Sc$_3$IrO [#63], neutral Ir-on-Sc antisite (Ir$_{Sc}$) (15-fold site), 30-atom supercell, referenced to the pure elements | r²SCAN | formation energy: 1.35 eV
NiZrP$_2$ [#129], (1 0 0) surface plane, 5.4 Å slab | r²SCAN | avg. NN distance r$_{NN}$: 2.367 Å | geometric slab thickness excluding atomic radii: 3.755 Å | minimum atomic pair distance r$_{min}$: 2.138 Å
Cd$_5$HgSe$_4$Te$_2$ [#8], As atom occupying a Te lattice site (As$_{Te}$) (next to 3 Cd and 1 Hg), 1 out of 6 | r2SCAN+D3(BJ) | substitutional energy: 1.37 eV
Au$_4$InSb [#13] | SCAN+rVV10 | near-Fermi-level density of states (DOS, window half-width ≈ 0.4 eV): 0.333 states/eV per atom
AgCuGa$_2$Te$_3$Se [#1] | HSE06 | ρ: 5.777 g/cm³ | avg. NN distance r$_{NN}$: 2.544 Å | unit-cell edge length a: 6.092 Å | cell length b: 6.136 Å | unit-cell parameter c: 7.308 Å | average distance from Te to its 4 nearest neighbors: 2.664 Å
FeCo$_6$Ni$_2$ [#12] | MACE-MPA-0 (machine-learned potential) | bulk modulus K: 185 GPa
MnPd$_{10}$ [#12], (0 0 1) surface plane, 5.9 Å slab | GAM | near-Fermi-level density of states (DOS, window half-width ≈ 0.2 eV): 1.403 states/eV per atom | near-E$_F$ spin polarization: -9.07 % | maximum local spin moment: 4.079 μB
ordered Ta$_{0.75}$Nb$_{0.25}$P$_2$ [#1] | MACE-MPA-0 (machine-learned potential) | transverse acoustic velocity v$_T$ in polycrystalline form: 3.135 km s⁻¹ | θ$_D$^el: 413.4 K